Simulation summary

We ran rev-vdW-DF2 on an ordered monolayer of the alkyne C8H6 (R-C≡CH → RCC* + ½ H2, R = phenyl) on bare Ni(111) (3.85 molecules per nm², 2 per cell) (remark: not checked against measurements; uncertain by about 0.2 μB) and found that its change in the ferromagnetic slab's spin moment on coating is -1.5 μB per molecule.